DFT results

r²SCAN+rVV10 run on Pt2PdB (Cmcm) (remark: doubtful: it includes the strain energy of another functional's geometry) finished: formation energy = -0.2 eV per atom
SCAN run on Mg2C (Fm-3m), (110) surface, 3.8 Å film finished: work function = 3.7 eV
PBEsol run on Mg3MnO4 (Cmmm), nickel incorporated on the manganese sublattice, 1 in 8 finished: calculated gap between filled and empty levels = 0.244 eV
LDA run on Ag3AsS4 (I-42m), (100) surface plane, 11.3 Å film (remark: doubtful: it includes the strain energy of another functional's geometry) finished: surface energy = 0.5 J/m²